Calculations on Ta(NMe2)5 adsorbed on hydroxylated wurtzite ZnO(0001), with 5.6 bridging OH per nm² (coverage 0.92 per nm², intact) with HSE06-D3//r2SCAN+rVV10 (remark: not checked against measurements; the slab has an unscreened polarization field; a bond of the surface opens) yield an adsorption energy (negative if bound) of -2.29 eV. Calculations on HI* on Al-terminated NiAl(100) with r2SCAN+rVV10//rev-vdW-DF2 (remark: the same calculation in rev-vdW-DF2 missed its lab check; some starts fell apart, so it may be short-lived) yield an adsorption energy (negative if bound) of -0.29 eV. Calculations on MoBr4 on Si-precovered Mo(110) (10.7 Si/nm²) (1.12 nm² cell) with optB88-vdW//rev-vdW-DF2 (remark: the same calculation in rev-vdW-DF2 missed its lab check on clean surfaces) yield an adsorption energy (negative if bound) of -2.45 eV. With r2SCAN+rVV10//rev-vdW-DF2, we obtain for HfI4 bound to the Si-terminated (210) face of HfSi (unit cell with b < c < a) (remark: the same calculation in rev-vdW-DF2 missed its lab check) an adsorption energy (negative if bound) of -3.56 eV and a formation energy (against Hf(s), HI(g) and H2(g)) of -8.87 eV. Calculations on atomic I adsorbed on PtSi(011) (indexed with b < a < c, Si termination) pre-dosed to 4.4 PF3 per nm² (1.58 nm² cell) with optB88-vdW//rev-vdW-DF2 (remark: the same calculation in rev-vdW-DF2 missed its lab check on clean surfaces; the layer rearranges into a lower form than its reference; an adsorbed state may be short-lived; the search may have missed a lower arrangement of the layer) yield an adsorption energy (negative if bound) of -2.31 eV and a change in adsorption energy from the clean surface (positive if weaker) of 0.41 eV. With RPBE//rev-vdW-DF2, we obtain for BH3 adsorbed on Rh(211) precovered with 5.6 Cl per nm² (1.07 nm² cell) (remark: the same calculation in rev-vdW-DF2 missed its lab check on clean surfaces) an adsorption energy (negative if bound) of -0.91 eV and a change in adsorption energy from the clean surface (positive if weaker) of 1.25 eV. Calculations on Ru(CH2CHCHCH2)(CO)3 adsorbed on the Ru(0001) surface precovered with 7.5 × 10^14 CO/cm² (1.59 nm² cell) with r2SCAN+rVV10//rev-vdW-DF2 (remark: the same calculation in rev-vdW-DF2 missed its lab check on clean surfaces) yield an adsorption energy (negative if bound) of -3.74 eV. Calculations on PH3 on β-Si3N4(0001) with 6.0 Cl and 6.0 NH per nm² (coverage 0.67 per nm², intact) with rev-vdW-DF2//r2SCAN+rVV10 (remark: not checked against measurements) yield an adsorption energy (negative if bound) of -0.15 eV.